HSE06 gives a complex of lanthanum on the hafnium site and an oxygen monovacancy in monoclinic hafnium oxide (P21/c) (charge -2, spin 1/2, on the O site with 3 Hf at a mean 2.08 Å, about C1 symmetry, nucleus: Hf with 7 O at 2.05 to 2.24 Å, 3.53 Å from the atom with the most spin) (remark: hardly checked against measurements for such a metal; the orbital term is left out, and may be large; the isotropic part lacks core polarization) a ¹⁷⁷Hf isotropic hyperfine parameter a_iso of 14.6 MHz and a ¹⁷⁷Hf anisotropic hyperfine parameter b (A∥ = a + 2b) of 0.58 MHz.